Computed values

- monoclinic Si₃PCl (C2/m, No. 12): r2SCAN+rVV10 modulus of rigidity 19 GPa, Young's modulus of elasticity 49 GPa